Simulation summary

* clean Mo(110) compared with amorphous SiO₂ with an OH density of 4.1 nm⁻², initial uptake of tricarbonyl(trimethylenemethane)ruthenium after the inhibitor ethanol (100 Pa; a layer with a one-molecule gap in each cell wherever it stays), precursor pressure at the surface 10 Pa: transition-state theory on r2SCAN+rVV10 (no better than guessing on published processes) (remark: this method missed its lab check on sticking probabilities; first steps on ideal surfaces, not a film's selectivity; one patch of a glass that a learned potential made; the reference surface relaxed to a lower form; the slab has a lower form; this approach missed its lab check on selectivity; uptake on Mo(110) is rough) log10 uptake rate on Mo(110) minus log10 uptake rate on SiO₂ at 150 °C -3.4